Calculated properties

compound; space group; functional; site magnetic moment (max.) [μB]; magnetization [T]; min(E_non-FM) − EFM [meV per magnetic atom]
Li₇Ge₃OsO₁₂; #5; r²SCAN; 1.34; 0.00; -31.9